DFT results

TASK predicts that O vacancy with added S near the amorphous Al2O3/amorphous InGaZnO4 interface (d_int = 6.4 Å (in a-InGaZnO4, from interface #1)) (remark: one site in one model; a metastable level in HSE06; the glass itself may hold the carrier; its depth differs with its charge; the same calculation in HSE06 missed its lab check) has a defect level (+2/+1) above E_V of a-InGaZnO4 of 2.27 eV and a defect level (+1/0) above E_V of a-InGaZnO4 of 0.22 eV.